First-principles data

- SrAg2Al2 [I4/mmm], (100) surface, 8.7 Å film: HISS (remark: doubtful: it includes the strain energy of another functional's geometry) surface energy per unit area 0.92 J/m²
- monoclinic RuSeTe (010) surface [P2_1/c], 12.3 Å thick film: PBEsol ionization potential (IP) 4.79 eV
- monoclinic Y2Mo2Ge2C (100) surface [C2/m], 13.7 Å thick film: LDA calculated band-gap energy 0.00 eV
- trigonal ordered In0.625Ga0.375Te0.125Se0.875 [P3m1], neutral Se vacancy (site 7 of 7), 48-atom host supercell: r²SCAN+D4 calculated largest eigenvalue gap in the neighborhood of the Fermi level 0.318 eV, calculated energy gap between occupied and unoccupied states 0.318 eV
- B5P2AsSb2 [Imm2], (010) surface, 6.8 Å film: r2SCAN surface energy per unit area 1.40 J/m²
- monoclinic ordered In0.625Ga0.375N [Pm], neutral In vacancy (site 2 of 5), 32-atom cell, chemical potentials of the pure elements: HSE06 ΔEf 6.11 eV
- Ba2SrMg [P4/mmm]: LDA density of states N(E) averaged over approximately EF ± 0.2 eV 1.255 states/eV per atom, mean magnitude of the group velocity on the Fermi surface 2.485 10⁵ m/s
- monoclinic MoOCl3 [C2], N at the O position, 1 out of 6: PBEsol+DMFT maximum PM-phase persistent d-shell moment 0.878 μB, largest instantaneous d-shell moment m_inst 1.725 μB
- monoclinic Sr2CaTaO6 [P2_1/c], La at the Ca position, 1 out of 4: vdW-DF-cx (remark: doubtful: it includes the strain energy of another functional's geometry) substitutional energy -2.71 eV
- orthorhombic BaIr2Ga3 [Cmcm], In at the Ga position (6-fold site), 1 out of 12: PBEsol density of states N(E) averaged over approximately EF ± 0.4 eV 0.439 states/eV per atom
- orthorhombic PtAl3 [Pnma]: r2SCAN (remark: doubtful) density of states N(E) averaged over approximately EF ± 0.4 eV 0.222 states/eV per atom
- monoclinic CsAlSe2 (001) surface [C2/c], 16.6 Å thick film: MACE-MPA-0 (machine-learned potential) surface energy per unit area 0.39 J/m²
- hexagonal Ti4Co3 (0001) surface [P6_3/m], 6.3 Å thick film: r2SCAN density of states N(E) averaged over approximately EF ± 0.2 eV 1.173 states/eV per atom
- Co2ZrSi2 [I4/mmm], V substituting for Zr, 1 in 5: HSE12s (remark: doubtful: it relaxed to a cell whose proportions differ from the given one's by over 8%) density of states N(E) averaged over approximately EF ± 0.4 eV 0.324 states/eV per atom, spin polarization ratio near the Fermi energy -19.95 %, total magnetization of the cell 18.22 μB, largest on-site spin moment 2.429 μB
- trigonal TiHf2S6 [P-31m], atomically thin sheet, 2-layer slab: r²SCAN+rVV10 average distance from each atom to its closest neighbor 2.465 Å, thickness between the outermost atoms 8.706 Å, mean interlayer distance 5.856 Å
- monoclinic Ca2LaCu4Ga2 [C2/m]: PET-OMat-S (machine-learned potential) polycrystalline shear modulus in the Voigt-Reuss-Hill approximation 25.04 GPa, Hill Young's modulus EH 65.87 GPa, Poisson's ratio (Hill) 0.315, aggregate compressional wave velocity VP 4.098 km/s, polycrystalline shear wave velocity 2.129 km/s, Debye temperature from elastic constants 259.4 K
- Sc2PdAu [P4/mmm], neutral Au-on-Sc antisite, 32-atom cell: HISS density of states N(E) averaged over approximately EF ± 0.4 eV 0.472 states/eV per atom
- rhombohedral Ta2PdC [R-3m], neutral N in an interstitial position, 28-atom cell, chemical potentials of the pure elements: HSE06 (remark: doubtful: it includes the strain energy of another functional's geometry) ΔEf 0.05 eV
- h-TiAl2, Na at the Ti position, 1 out of 12: r2SCAN substitutional energy 2.63 eV
- orthorhombic HfVGe [Fmmm]: PBEsol (remark: doubtful: it relaxed to a cell whose proportions differ from the given one's by over 8%) cell volume per atom 16.1 Å3/atom
- Mg3PdZn, (110) film, about 9 Å thick (on the ordered crystal's own axes), with Cd for the outermost Mg: HSE06 calculated band-gap energy 0.00 eV
- tetragonal La2Pt4AuSn3 [P-4m2], neutral Sn vacancy (5-fold site), 30-atom host supercell: PBEsol density of states N(E) averaged over approximately EF ± 0.4 eV 0.571 states/eV per atom
- orthorhombic MnAl6, Sb at the Al position (site 1 of 3), 1 out of 24: rMS-RPBEl (remark: doubtful: it includes the strain energy of another functional's geometry) substitutional energy 0.84 eV
- rhombohedral CsRb2Au3Sb2 [R-3m]: r2SCAN direction-averaged hole mass mh (harmonic mean) 0.469 m₀, polycrystalline shear modulus in the Voigt-Reuss-Hill approximation 8.68 GPa, Hill Young's modulus EH 22.58 GPa, elastic stiffness constant C11 27.48 GPa, elastic stiffness constant C12 10.55 GPa, elastic stiffness constant C13 14.64 GPa